Crystal  Space group  System  Functional  Remark  Result
Li2TlAsI6  -  (11-20)-oriented film, about 11 Å thick (on the ordered crystal's own axes), with Cl for the outermost I  HSE12  doubtful: a label or description may not fit the structure that was computed  calculated lowest direct band-gap energy E_dir 2.680 eV
Ca2CdI6  C2/m  V_{I}⁰ (next to 2 Ca and 1 Cd), 27-atom cell, from the pure elements  rVV10  -  defect formation energy 3.17 eV
Li2UBr6  P-31c  -  rVV10+SOC  not the ground state; doubtful  calculated band gap 0.17 eV
Ti6V2CN3  Cm  Pb_{Ti} (site 1 of 6), 1 in 18  r2SCAN  -  DOS near EF (about ±0.4 eV) 0.624 states/eV per atom
CaScAuTe3  P21/m  -  PBEsol  -  formation enthalpy -1.07 eV per atom
Sc2Pt3Sn  P-3m1  -  SevenNet-l3i5 (machine-learned potential)  -  formation enthalpy -1.05 eV per atom
ordered Sc2CS0.5Se0.5  P-6m2  (11-20) slab, 5.2 Å film  r2SCAN  -  conduction band minimum below the vacuum level 3.52 eV
CsAg3Se2  C2/m  (100) surface, 22.8 Å film  TASK  -  conduction band minimum below the vacuum level 2.64 eV
Ti3Zn2Ga  Cmmm  (100) slab, 4.0 Å film  MACE-MPA-0 (machine-learned potential)  -  surface formation energy 1.50 J/m2
Zn2WMoN4  P-6m2  -  PET-OMat-S (machine-learned potential)  -  lowest optical-branch frequency at the BZ center (negative for an imaginary mode) 27.95 1/cm
Yb2Ni12P7  P-6  As substituting for P (3-fold site), 1 in 14  r2SCAN  -  length of lattice vector a 9.027 Å; unit-cell edge length c 3.623 Å; average of the 3 shortest interatomic distances from the doping site 2.234 Å; change in cell volume per atom 0.779 %
ZrTi2SnSe8  -  2D sheet  r2SCAN  -  length of lattice vector a 6.443 Å; b-axis lattice constant 7.429 Å; thickness excluding van der Waals radii 3.129 Å
PtAuAgZn  P4mm  -  HSEsol+SOC  -  DOS near EF (about ±0.2 eV) 0.230 states/eV per atom; avg. Fermi velocity vF 10.79 10⁵ m/s
2H-WSe2  -  Ni_{W}, 1 in 18  LDA  doubtful: it includes the strain energy of another functional's geometry  energy of substitution 3.82 eV
Sc3Rh2In3  P-62m  (10-10) slab, 6.4 Å film  HSE06  -  vacuum work function 3.64 eV
Cd3SeTe2  Cc  (010) surface, 6.7 Å film  r2SCAN  -  surface formation energy 0.33 J/m2
CrRh2Sn  I4/mmm  neutral Rh-on-Sn antisite, 32-atom cell  PBEsol  doubtful: the average over energy may be far from the value at the Fermi level itself, and can even change the other way  DOS near EF (about ±0.4 eV) 0.707 states/eV per atom
Sr3RhN3  P63/m  In_{Rh}, 1 in 4  PET-OMat-S (machine-learned potential)  -  energy of substitution 0.30 eV
MnFeS3  P21/m  (010) surface, 6.5 Å film  HSEsol  -  net magnetization 1.00 μB per atom
Pt12Pd3Ga  P4/mmm  V_{Pd}⁰ (site 1 of 2), 32-atom cell, from the pure elements  vdW-DF2  doubtful: it includes the strain energy of another functional's geometry  defect formation energy -0.97 eV
ordered Zr0.25Ti0.75Si0.875Ge0.125  Cm  V_{Ti}⁰ (site 4 of 5), 32-atom cell, from the pure elements  SevenNet-l3i5 (machine-learned potential)  -  defect formation energy 3.22 eV
rock-salt YN  Fm-3m  Cr substituting for Y, 1 in 16  PBEsol  -  length of lattice vector a 4.814 Å; average of the 6 shortest interatomic distances from the doping site 2.316 Å; change in cell volume per atom -2.590 %
Rh4Bi3PS4  R3  -  mBJ  -  strong-absorption onset (α = 10 μm⁻¹) 1.216 eV; 589 nm reflectivity 49.29 %; 589 nm refractive index 4.087; k at 589 nm 2.522; 193 nm refractive index 1.371; k at 193 nm 1.721
Hf3ZnO  Cmcm  Ni_{Zn}, 1 in 6  PBEsol  -  energy of substitution -0.49 eV